Simulation summary

Q: What does B2GP-PLYP-D3(BJ)//ωB97X-D3(BJ) give for the gas-phase dissociative ionization e⁻ + SiMe2(OSiH3) → SiMe2 + SiH3O⁺ (rearranged) + 2 e⁻ (remark: not checked against measurements)?
A: The thermochemical threshold at 0 K is 10.78 eV.